DFT-HSE06 predicts that interstitial Si near the interface of Si4O5N2 on Si(001) (4.4 Å into the amorphous Si4O5N2 from interface 1, bonded to 1 N + 1 O at charge +2, bonded to 1 H + 1 N + 1 O + 1 Si at charge 0) (remark: one site in one model) has a total spin magnetic moment (q = +1) of 1 μB, a d(Si–O), shortest bond of the Si atom, q = +1 of 1.644 angstrom, a q_IAO(Si), charge state +1 of 0.81 e and a largest local magnetic moment by Hirshfeld analysis, on Si, charge state +1 of 0.58 μB.
DFT-HSE06 gives a C vacancy near the SiO2/4H-SiC(1-100) interface (5.6 Å past interface 1 into 4H-SiC, position bonded to 4 silicon atoms) (remark: one site in one model) a total spin magnetic moment (q = -2) of 0.00 μB and a shortest Si···Si separation across the vacancy, charge state -2 of 2.41 angstrom.
DFT-HSE06 predicts that an O vacancy with added 2 H near the interface of amorphous Al2O3 on ZnO(11-20) (0.5 Å into the ZnO from interface 1) (remark: one site in one model) has a total spin magnetic moment (q = +2) of 0.00 μB.
DFT-HSE06 gives an O vacancy near the Al2O3/In-terminated InP(001) interface (0.1 Å into the amorphous Al2O3 from interface 1, the upper cation-terminated (001) face of InP against Al2O3, at a site bonded to 1 Al + 2 In) (remark: one site in one model; a charge may be bound only by the small cell) a total spin magnetic moment (q = -1) of 1 μB, a smallest Al-In spacing across the vacancy for defect charge -1 of 2.71 angstrom and a largest local magnetic moment by Hirshfeld analysis, on In, charge state -1 of 0.39 μB.
DFT-HSE06 predicts that interstitial-type O defect near the boundary of non-crystalline HfO2 on non-crystalline In2O3 (at a depth of 6.8 Å in amorphous In2O3 from interface 1, bonded to 1 In + 2 O for q = +2 and to 4 In for q = -2) (remark: one site in one model; the defect moves or rebonds away from this site) has a total spin magnetic moment (q = 0) of 0.00 μB, a d(O–In), shortest bond of the O atom, q = 0 of 2.047 angstrom and a q_IAO(O), charge state 0 of -0.84 e.
DFT-HSE06 predicts that interstitial-type O defect near the boundary of non-crystalline Al2O3 on non-crystalline InGaZnO4 (0.9 Å from interface 2 in a-Al2O3, bonded to 2 O for q = +2 and to 3 Al for q = -2) (remark: one site in one model) has a total spin magnetic moment (q = -1) of 1 μB, a d(O–Al), shortest bond of the O atom, q = -1 of 1.837 angstrom, a q_IAO(O), charge state -1 of -0.56 e and a largest local magnetic moment by Hirshfeld analysis, on O, charge state -1 of 0.69 μB.
DFT-HSE06 predicts that an O vacancy carrying 2 added F near the interface of an Al2O3 layer on As-terminated In0.5Ga0.5As(001) (1.0 Å into amorphous Al2O3 from interface 1, the upper As-terminated In0.5Ga0.5As(001) face against Al2O3) (remark: one site in one model) has a total spin magnetic moment (q = 0) of 0.00 μB.
DFT-HSE06 gives interstitial-type O defect near the boundary of non-crystalline SiO2 on non-crystalline InGaZnO4 (InGaZnO4 (amorphous), 5.7 Å in from interface 1, first coordination shell 1 In + 1 O + 1 Zn at defect charge +2 vs. 2 Ga + 1 In + 1 Zn at -2) (remark: one site in one model; the defect moves or rebonds away from this site) a total spin magnetic moment (q = -1) of 1 μB, a d(O–Ga), shortest bond of the O atom, q = -1 of 1.796 angstrom, a q_IAO(O), charge state -1 of -0.76 e and a largest local magnetic moment by Hirshfeld analysis, on O, charge state -1 of 0.55 μB.
DFT-HSE06 gives Zr at the Si site near the interface of orthorhombic Hf0.5Zr0.5O2(100) on a-SiO2 (at a depth of 2.0 Å in amorphous SiO2 from interface 1, 4-fold coordinated by O) (remark: one site in one model) a total spin magnetic moment (q = 0) of 0.00 μB, a d(Zr–O), shortest bond of the Zr atom, q = 0 of 1.937 angstrom and a q_IAO(Zr), charge state 0 of 1.71 e.
DFT-HSE06 predicts that an interstitial H atom near the interface of a HfO2 layer on Ge(001) (0.4 Å into the Ge from interface 2, the lower (001) face of Ge against HfO2, bonded to 1 O at charge +1, bonded to 1 O at charge -1) (remark: one site in one model; the H stays a proton, with its electrons on the stack's own atoms; its depth differs with its charge) has a total spin magnetic moment (q = -1) of 0.00 μB, a d(H–O), shortest bond of the H atom, q = -1 of 0.974 angstrom and a q_IAO(H), charge state -1 of 0.37 e.
DFT-HSE06 predicts that an N vacancy near the interface of pseudomorphic Al0.5Ga0.5N on GaN(0001) (6.1 Å into the GaN from interface 2, the N face, (000-1), of GaN against Al0.5Ga0.5N, at a site bonded to 4 Ga) (remark: one site in one model) has a total spin magnetic moment (q = +1) of 0.00 μB and a shortest Ga···Ga separation across the vacancy, charge state +1 of 3.19 angstrom.
DFT-HSE06 gives interstitial Si near the interface of HfO2/SiO2 on Si(001) (2.5 Å into the amorphous HfO2 from interface 2, the first interface of SiO2 with HfO2, bonded to 1 Hf + 3 O at charge +2, bonded to 1 Hf + 3 O at charge 0) (remark: one site in one model) a total spin magnetic moment (q = +1) of 1 μB, a d(Si–O), shortest bond of the Si atom, q = +1 of 1.710 angstrom, a q_IAO(Si), charge state +1 of 0.94 e and a largest local magnetic moment by Hirshfeld analysis, on Hf, charge state +1 of 0.41 μB.
DFT-HSE06 predicts that H_i in the interface region of HfO2 on In-terminated InP(001) (4.5 Å into the InP from interface 2, the lower cation-terminated (001) face of InP against HfO2, bonded to 1 H at charge +1, bonded to 1 In at charge -1) (remark: one site in one model; its depth differs with its charge) has a total spin magnetic moment (q = -1) of 0.00 μB, a d(H–In), shortest bond of the H atom, q = -1 of 1.843 angstrom and a q_IAO(H), charge state -1 of -0.24 e.
DFT-HSE06 predicts that an As vacancy close to the interface between Al2O3 and the As-terminated GaAs(001) surface (9.4 Å into the GaAs from interface 1, the upper As-terminated (001) face of GaAs against Al2O3, at a site bonded to 4 Ga) (remark: one site in one model; the defect moves or rebonds away from this site) has a total spin magnetic moment (q = -3) of 0.00 μB and a shortest Ga···Ga separation across the vacancy, charge state -3 of 2.41 angstrom.
DFT-HSE06 gives an interstitial H atom near the interface of a GeO2 layer on Ge(111) (6.2 Å into Ge from interface 1, 2 Ge bonds at q = +1, 1 Ge bonds at q = -1) (remark: one site in one model) a total spin magnetic moment (q = -1) of 0.00 μB, a d(H–Ge), shortest bond of the H atom, q = -1 of 1.648 angstrom and a q_IAO(H), charge state -1 of -0.17 e.
DFT-HSE06 gives a Ga dangling bond (backed by three N) with Ge in place of the Ga near the interface of SiO2 on the polar faces of Al0.25Ga0.75N (0.5 Å into the Al0.25Ga0.75N from interface 1, the metal face, (0001), of Al0.25Ga0.75N against SiO2) (remark: one site in one model) a total spin magnetic moment (q = +1) of 1 μB, a d(Ge–N), shortest bond of the Ge atom, q = +1 of 1.919 angstrom, a q_IAO(Ge), charge state +1 of 1.02 e and a largest local magnetic moment by Hirshfeld analysis, on Ge, charge state +1 of 0.49 μB.
DFT-HSE06 predicts that near-interface Si_Hf in an a-HfO2/a-In3GaZn2O8 stack (at a depth of 0.2 Å in amorphous In3GaZn2O8 from interface 1, 6-fold coordinated by O) (remark: one site in one model) has a total spin magnetic moment (q = +2) of 0.00 μB, a d(Si–O), shortest bond of the Si atom, q = +2 of 1.604 angstrom and a q_IAO(Si), charge state +2 of 1.66 e.
DFT-HSE06 predicts that B_Si with additional H near the interface of HfO2/SiO2 on strained Si0.75Ge0.25(001) (strained to Si) (depth 0.0 Å in Si0.75Ge0.25 from interface 1, upper Si0.75Ge0.25(001)/SiO2 interface) (remark: one site in one model) has a total spin magnetic moment (q = -2) of 0.00 μB.
DFT-r2SCAN gives an extra La atom in organosilicate glass (SiCOH) with one methyl group to each Si (charge state q = +1, arithmetic mean over cells) (remark: the glass is a bond-switching model; a saddle is unconfirmed; charge or spin leaves the guest in some cells) a M_tot (migration transition state) of 0.0 μB and a strain energy of the glass at the transition state of migration of 10.40 eV.
DFT-HSE06 predicts that Y substitution at W paired with a neighbouring H adatom, free-standing 2D 2H-WS2 (remark: the same atoms are lower as another defect; the spin is unsure; such sites, shapes and spins missed their lab check) has a μ_spin, net, at charge +1 of 1 μB.
DFT-HSE06 gives an N vacancy with added 2 H near the interface of Si3N4 on Si(001) (0.3 Å into the amorphous Si3N4 from interface 1) (remark: one site in one model; the passivant doesn't stay bonded at the defect) a total spin magnetic moment (q = +3) of 0.00 μB.
DFT-HSE06 predicts that interstitial O near the interface of amorphous HfO2 on amorphous InGaZn4O7 (0.5 Å into the amorphous InGaZn4O7 from interface 1, bonded to 2 O at charge +2, bonded to 2 Hf + 1 Zn at charge -2) (remark: one site in one model; the defect moves or rebonds away from this site) has a total spin magnetic moment (q = -1) of 1 μB, a d(O–Hf), shortest bond of the O atom, q = -1 of 1.984 angstrom, a q_IAO(O), charge state -1 of -0.87 e and a largest local magnetic moment by Hirshfeld analysis, on O, charge state -1 of 0.56 μB.
DFT-HSE06 gives a Ge dangling bond (backed by two Si and one Ge) with Sb in place of the Ge near the interface of SiO2 on relaxed Si0.5Ge0.5(001) (d_int = 0.9 Å (in Si0.5Ge0.5, from interface #1)) (remark: one site in one model) a total spin magnetic moment (q = +1) of 1 μB, a d(Sb–Si), shortest bond of the Sb atom, q = +1 of 2.553 angstrom, a q_IAO(Sb), charge state +1 of 0.12 e and a largest local magnetic moment by Hirshfeld analysis, on Sb, charge state +1 of 0.69 μB.
DFT-HSE06 predicts that an oxygen vacancy (V_O) in the vicinity of the β-Ga2O3(-201)/amorphous Al2O3 interface (at a depth of 1.1 Å in amorphous Al2O3 from interface 1, 3-fold coordinated by Al) (remark: one site in one model) has a total spin magnetic moment (q = +1) of 1 μB, a shortest Al···Al separation across the vacancy, charge state +1 of 3.20 angstrom and a largest local magnetic moment by Hirshfeld analysis, on Al, charge state +1 of 0.36 μB.